First-principles data

With HSE06+D3(BJ), we obtain for an isolated sheet of BiMgZn (space group C2/m) (3 ML) an electron work function of 4.04 eV.